DFT results

Si<sub>4</sub>C [I4<sub>1</sub>/amd], As<sub>Si</sub> center (next to 2 C), 1 in every 40 substituted by hybrid DFT (HSE06) → density of states within about 0.4 eV of the Fermi level 0.104 states/eV per atom
V2TiMoO8 [Cmm2], F substituting for O (site 3 of 4), 1 in 16 by r2SCAN+D3(BJ)-ATM → density of states within about 0.4 eV of the Fermi level 0.333 states/eV per atom, spin polarisation near the Fermi level 97.57 %, net spin moment of the cell 9 μB, largest spin moment on one atom 1.391 μB
CuTiZrS<sub>4</sub> [Imma], neutral Vac<sub>Ti</sub> center, cell size N<sub>atoms</sub> = 28 by HISS (remark: doubtful: the average over energy may be far from the value at the Fermi level itself, and can even change the other way) → density of states within about 0.4 eV of the Fermi level 0.018 states/eV per atom
La2RhAs2 [P63/mmc], Ru substituting for Rh, 1 in 6 by DFT-PBEsol → density of states within about 0.4 eV of the Fermi level 0.532 states/eV per atom
Sr<sub>2</sub>CaPd<sub>4</sub>In<sub>3</sub> [C222] by DFT-PBEsol → density of states within about 0.4 eV of the Fermi level 0.553 states/eV per atom
Sc3Se [Pnma] by r2SCAN+D3(BJ) → density of states within about 0.4 eV of the Fermi level 0.912 states/eV per atom
BaPt<sub>2</sub>Al<sub>2</sub> [P4/nmm] by optB88-vdW → density of states within about 0.4 eV of the Fermi level 0.559 states/eV per atom
1T-TaS<sub>2</sub>, Ru<sub>Ta</sub> center, 25% Ru doping by optB88-vdW → density of states within about 0.4 eV of the Fermi level 0.292 states/eV per atom